formula; functional; remark; energy change on moving the defect from bulk IrAl to the boundary (negative if energetically favourable) [eV]
vacancy-mediated diffusion of substitutional Ti paired with a vacancy on the Al sublattice along the Σ3 (112)[1-10] symmetric tilt boundary of CsCl-type IrAl; RPBE; not checked against measurements; 0.07